Calculated properties

1. LaRuCoB2 (space group I-4m2, no. 119): GGA-PBEsol formation enthalpy -0.48 eV/atom